[r2SCAN] F at the coincidence interface of Mo(110) with β-Si3N4(0001), most stable site, one solute atom per 1.05 nm², matched at 15:2 surface cells, rotated by 19.5°, Si3N4 strained by 3.6% and 1.5% (remark: an idealized interface, with no sites tried inside the Si3N4; a lower, rearranged form isn't counted): shortest F-Si distance from the solute = 1.71 Å, shortest F-Mo distance from the solute = 2.33 Å, Bader charge of the F solute = -0.87 e, Voronoi volume of the F solute = 15.1 Å³